1. VO2F (P2_1/c, monoclinic), (100) face: r²SCAN+rVV10 E_surf 0.25 J/m2
2. Tb2CdS4 (Fd-3m, cubic), (100) face, alternative termination: r²SCAN (remark: may be polar) E_surf 0.77 J/m2
3. orthorhombic SnS (Pnma, orthorhombic), (101) face: r²SCAN+rVV10 E_surf 0.27 J/m2
4. Ba3Hg(PF6)8 (Amm2, orthorhombic), (013) face: r²SCAN (remark: perhaps lowered by a distortion) E_surf 0.20 J/m2